- yttrium copper tin sulfide YCuSnS3 (Ama2, No. 40): HSE06 median energy of optical transitions 5.226 eV
- cubic Mn$_{3}$Pt (111) (Pm$\bar{3}$m), 8.3 Å thick layer: mBEEF (remark: doubtful) E$_{vac}$ − E$_{F}$ 4.8 eV
- Tl2Te3 (C2/c), (010) surface, 6.5 Å film: SG4 (remark: doubtful: it includes the strain energy of another functional's geometry) surface energy per unit area 0.2 J/m^2
- triclinic RbSbS$_{2}$ (P$\bar{1}$): TM (remark: doubtful: it includes the strain energy of another functional's geometry) E$_{f}$ -0.8 eV/atom